cubic yttrium sesquioxide in Ia$\bar{3}$, #206, Si-Si pair (Si$_{\mathrm{Y}}$–Si$_{\mathrm{Y}}$), charge +2, C1 symmetry, local vibrational mode: the 4th highest of 8 / r2SCAN / angle of the motion from a ⟨100⟩ direction (for one of the defect's two Si): 24 degrees